DFT (r2SCAN) run on YMnPdSi2, (100) film, with a thickness of about 8 Å finished: density of states within about 0.2 eV of the Fermi level = 0.391 states/eV per atom, spin polarisation near the Fermi level = 38.79 %, largest spin moment on one atom = 3.856 μB
hybrid DFT (HSE06) run on trigonal HfZrCSb (11-20) in P-3m1, #164, 6.8 Å thick layer finished: density of states within about 0.2 eV of the Fermi level = 0.336 states/eV per atom
hybrid DFT (HSE06) run on tetragonal Nb4ZnSi (101) in P4/mcc, #124, 5.9 Å thick layer finished: density of states within about 0.2 eV of the Fermi level = 0.576 states/eV per atom
HISS run on tetragonal Hf5Mn4Ga (110) in P4/mmm, #123, 4.5 Å thick layer finished: density of states within about 0.2 eV of the Fermi level = 0.391 states/eV per atom, spin polarisation near the Fermi level = 5.75 %, largest spin moment on one atom = 4.064 μB
HISS run on tetragonal ZrCo4Ge6 (100) in I-42m, #121, 9.2 Å thick layer finished: density of states within about 0.2 eV of the Fermi level = 0.282 states/eV per atom
hybrid DFT (HSE06) run on CaPb in P4/mmm, (110) surface, 12.6 Å film (remark: doubtful) finished: density of states within about 0.2 eV of the Fermi level = 0.524 states/eV per atom
mBEEF run on trigonal Ru2BiO6 in P-31m, #162 finished: density of states within about 0.2 eV of the Fermi level = 0.836 states/eV per atom
mBEEF run on rhombohedral InAu2SbBi2 in R3m, #160 finished: density of states within about 0.2 eV of the Fermi level = 0.371 states/eV per atom